First-principles data

Zn11Fe4PtI32 (P1)
functional: r2SCAN+rVV10
calculated bandgap energy: 0.8 eV

Ba1 Mg1 O6 Pb1 Te1 (F-43m, no. 216)
functional: r2SCAN
magnetic moment per atom: 0.0 μB per atom

Ag15ZnTiP15N32 (I-4)
functional: r2SCANh
ΔH_f: -0.2 eV atom⁻¹

As4 Hf1 O20 Sc4 Si1 (I4₁/a, no. 88)
functional: r2SCAN
rigidity modulus: 83 GPa
modulus of elasticity: 215 GPa

Na3 S16 Sc8 Zr3 (R3m, no. 160), metal: Na
functional: r2SCAN
reduction potential vs. Na: 1.35 V
theoretical Na capacity of the first reduction plateau: 33 mAh/g
oxidation potential vs. Na metal: 1.63 V
Q_ox (first step, Na extraction): 33 mAh/g

Hf1 Mo2 (Fd-3m, no. 227), (331) surface
functional: r2SCAN
WF: 3.8 eV

Ge1 K3 Te3 (C2/c, no. 15), H at an interstitial site
functional: the study of a defect (r2SCAN+rVV10, against HSE06's band edges)
formation energy of H_i⁺ at the VBM: 0.61 eV
defect formation energy at mid-gap under the most favorable growth conditions: 1.59 eV

Cd31CmPTe23S8 (Cm)
functional: r2SCAN
mass density: 5.57 g cm⁻³
energy above the lowest-energy combination of other phases: 39 meV per atom
atomisation energy per atom: 2.44 eV atom⁻¹

Ga1 La1 O6 Sr1 Zr1 (Pc, no. 7)
functional: r2SCAN
ΔH_f: -3.3 eV atom⁻¹

trivanadium heptoxide (C2/m, no. 12), (001) surface
functional: r2SCAN
surface energy per unit area: 0.2 J/m²

Bi1 Ga3 Ge11 Te1 Zr8 (Amm2, no. 38)
functional: r2SCAN
Wulff-averaged surface energy: 0.64 J/m²
area fraction of the dominant facet family in the Wulff shape: 68 %
flatness of the Wulff polyhedron: 3.91
equilibrium crystal shape (ECS) elongation: 1.17
equilibrium morphology sphericity: 0.66
formation energy at a particle size of 5 nm: -0.498 eV atom⁻¹

KNa7 (Fm-3m)
functional: r2SCAN
magnetic moment per atom: 0.0 μB per atom

Bi1 K1 Te2 (R-3m, no. 166), neutral Te vacancy, Te-rich
functional: r2SCAN+rVV10
defect formation enthalpy ΔH_f: 2.4 eV

Li3Ni2Zn8 (I-43m)
functional: r2SCAN
K_0: 82 GPa

La4 Ni2 Te8 Th1 (I-4, no. 82)
functional: HSE06
calculated bandgap energy: 1.2 eV

ordered SbTe₀.₅Se₁.₅ (P1, no. 1), (101) surface
functional: r2SCAN+rVV10
surface energy per unit area: 0.2 J/m²

Al1 B5 Mn4 (Cmcm, no. 63)
functional: r2SCAN
rigidity modulus: 149 GPa
modulus of elasticity: 339 GPa

Al1 Be2 Gd3 O8 (P2₁/c, no. 14)
functional: r2SCAN
volume: 11 Å³ per atom

Ca4 O6 Pd1 (R-3c, no. 167)
functional: r2SCAN
ΔH_f: -2.5 eV atom⁻¹

B4 Nb3 Re1 V1 W1 (Pm, no. 6), (101) surface
functional: r2SCAN
surface energy per unit area: 3.5 J/m²

RbSrCl3 (Pnma), (001) surface
functional: r2SCAN
surface energy per unit area: 0.3 J/m²

Ca9CdO10 (Cmmm)
functional: r2SCAN
mass density: 3.84 g cm⁻³
energy above the lowest-energy combination of other phases: 1 meV per atom
atomisation energy per atom: 5.44 eV atom⁻¹

Ag1 Bi2 O4 (P4/ncc, no. 130), (001) surface
functional: r2SCAN
surface energy per unit area: 0.3 J/m²

La1 Na1 O4 V1 (P4/nmm, no. 129), He at an interstitial site
functional: r2SCAN
E_bind (single He interstitial): -0.55 eV
volume occupied by a single inserted He atom: 3.1 Å^3
ΔM_tot of the cell on adding one He atom: 0.00 μ_B

chromium uranate (Pbcn, no. 60)
functional: r2SCAN+U
overpotential for water oxidation to O₂: 1.23 V
Gibbs free energy change for converting adsorbed OH to adsorbed O: 0.80 eV
OH adsorption free energy: 0.57 eV
absolute deviation of ΔG_O − ΔG_OH from 1.6 eV: 0.80 eV

Os2 Ru7 Zn6 (P-3c1, no. 165)
functional: a learned potential, on a structure that the potential relaxed and DFT didn't
V_MLIP (MLIP-relaxed geometry, not DFT-relaxed): 13.85 Å³ per atom
ΔE_f with both energy and relaxation from an ML potential instead of DFT: 0.016 eV atom⁻¹
MLP-predicted formation energy with respect to competing phases for a structure relaxed by the MLP only, without DFT: 102 meV per atom

Be5 Hf3 Si1 (P-6m2, no. 187)
functional: r2SCAN
rigidity modulus: 123 GPa
modulus of elasticity: 285 GPa

Mn7O8 (Fm-3m), (311) surface
functional: r2SCAN
remark: may be polar
surface energy per unit area: 1.2 J/m²

Al1 Pt4 Sn3 Te4 (P1, no. 1)
functional: r2SCAN+rVV10
mass density: 10.28 g cm⁻³
energy above the lowest-energy combination of other phases: 72 meV per atom
atomisation energy per atom: 4.61 eV atom⁻¹
density of states at the Fermi level: 0.35 per eV per atom

C2 In2 Ta1 V2 (P-3m1, no. 164)
functional: PBEsol
mass density: 9.09 g cm⁻³
energy above the lowest-energy combination of other phases: 20 meV per atom
density of states at the Fermi level: 0.53 per eV per atom

Ba5 Fe5 In2 O48 S12 (P-1, no. 2)
functional: r2SCAN+U
rigidity modulus: 26 GPa
modulus of elasticity: 63 GPa

TiAl (C2/m)
functional: r2SCAN
remark: the magnetic order is undecided
largest local moment: 0.47 μ_B
magnetization: 0.00 T
magnitude of the spin polarization at the Fermi level: 0.00 %
lowest energy among non-FM spin configurations, referenced to FM: -1 meV per magnetic atom